DFT results

Task: estimate the r²SCAN result for an O vacancy with added H near the interface of amorphous La2O3 on amorphous SiO2 (3.1 Å into the amorphous La2O3 from interface 1) (remark: one site in one model; shallow levels aren't counted; the passivant doesn't stay bonded at the defect; includes a wider rearrangement of the stack).
Answer: equilibrium charge state for EF = E_VBM of a-La2O3 3 e and equilibrium charge state at EF = EC in a-La2O3 -1 e